Calculations on a (110)-oriented Mg1 Pt1 Rh1 Sc1 surface in F$\bar{4}$3m (d$_{slab}$ = 4.5 Å) with r²SCAN+SOC (remark: doubtful: it includes the strain energy of another functional's geometry) yield a surface energy of 1.52 J m-2.
Calculations on a (010)-oriented Mo1 Ta2 Ti1 surface in Immm (d$_{slab}$ = 6.9 Å) with DFT (PBEsol) yield a surface energy of 2.51 J m-2.
Calculations on the (001) surface of PbCdOCl2 in P21/c (8.9 Å film) with HSEsol (remark: doubtful: it includes the strain energy of another functional's geometry) yield a surface energy of 0.50 J m-2.
Calculations on the (10-10) surface of Mg2Cu3P in P63/mmc (12.9 Å film) with DFT (PBEsol) yield a surface energy of 1.21 J m-2.
With DFT (r2SCAN), we obtain for a (101)-oriented Ag1 Au1 In4 surface in P4/mmm (d$_{slab}$ = 7.6 Å) a surface energy of 0.62 J m-2.
Calculations on a (11$\bar{2}$0)-oriented Bi1 Ni1 Sn1 surface in R$\bar{3}$m (d$_{slab}$ = 8.5 Å) with DFT (r2SCAN) yield a surface energy of 0.74 J m-2.
With MS-PBEl, we obtain for the (100) surface of CaMgGe in Pnma (11.1 Å film) (remark: doubtful: it includes the strain energy of another functional's geometry) a surface energy of 0.83 J m-2.
Calculations on the (001) surface of Al5S8 in F-43m (4.9 Å film) with DFT (r2SCAN) yield a surface energy of 0.17 J m-2.
Calculations on a (100)-oriented ordered RbCl$_{0.8}$I$_{0.2}$ surface in I4/mmm (d$_{slab}$ = 9.6 Å) with DFT (PBEsol) yield a surface energy of 0.18 J m-2.
With rev-vdW-DF2, we obtain for a (101)-oriented Al4 Ir5 Zn1 surface in P4/mmm (d$_{slab}$ = 11.7 Å) (remark: doubtful: it includes the strain energy of another functional's geometry) a surface energy of 3.01 J m-2.
Calculations on a (001)-oriented Ca4 Rh2 Zn3 surface in C2/m (d$_{slab}$ = 13.1 Å) with DFT (r2SCAN) yield a surface energy of 0.58 J m-2.
With DFT (r2SCAN), we obtain for a (010)-oriented La3 Mn2 N5 surface in Immm (d$_{slab}$ = 3.7 Å) (remark: not the ground state) a surface energy of 1.23 J m-2.
Calculations on a (110)-oriented N2 Y1 Zr1 surface in P4/mmm (d$_{slab}$ = 4.7 Å) with PET-OMat-S (machine-learned potential) yield a surface energy of 1.00 J m-2.
Calculations on a (100)-oriented Cu1 O1 Se1 Y1 surface in P4/nmm (d$_{slab}$ = 5.8 Å) with r²SCAN+D3(BJ)-ATM yield a surface energy of 1.19 J m-2.
With PBEsol+U, we obtain for a (010)-oriented ordered Mg$_{0.5}$Zn$_{0.5}$Te surface in Pna2$_1$ (d$_{slab}$ = 8.9 Å) (remark: doubtful: it includes the strain energy of another functional's geometry) a surface energy of 0.31 J m-2.
Calculations on a (010)-oriented ordered Mg$_{0.5}$Cd$_{0.5}$S surface in Pmmn (d$_{slab}$ = 10.6 Å) with hybrid DFT (HSE06) yield a surface energy of 0.36 J m-2.